DFT results

Q: What does a mean-field microkinetic model on rev-vdW-DF2 (worse than guessing on published processes) give for thermal ALD of CoSi2 on Si-terminated CoSi2(111) using Co(Me-amd)2 followed by SiH3N(CH3)2 (doses: 10 Pa for 2 s then 100 Pa for 10 s, with 5 s purges, Me-amd: N,N'-dimethylacetamidinate) (remark: this model missed its lab check; growth from the precursor alone may be false; the precursor already loosens a ligand as it lands; the model has no sink for the precursor's carbon, so any that stays limits growth; self-limited growth, with solid C favoured; the amount may depend on the film's assumed reach)?
A: The net areal density of Co atoms added per cycle at 200 °C is 6.9 atoms/nm² and the net areal density of Si atoms added per cycle at 200 °C is 9.7 atoms/nm².

Q: What does a mean-field microkinetic model on optB88-vdW//rev-vdW-DF2 (worse than guessing on published processes) give for thermal ALD of CoSi on Co/Si-terminated CoSi(100) using Co(acac)2 followed by SiH4 (doses: 10 Pa for 2 s then 100 Pa for 10 s, with 5 s purges, acac: acetylacetonate) (remark: this model missed its lab check; growth from the precursor alone may be false; the model has no sink for the precursor's carbon, so any that stays limits growth; no growth of CoSi, with solid SiO2 favoured; that may be false, as this functional puts deposition too far uphill; not yet steady)?
A: The net areal density of Co atoms added per cycle at 100 °C is 0.00 atoms/nm², the net areal density of Si atoms added per cycle at 100 °C is 0.00 atoms/nm², the net areal density of Co atoms added per cycle at 300 °C is 0.010 atoms/nm² and the net areal density of Si atoms added per cycle at 300 °C is 0.020 atoms/nm².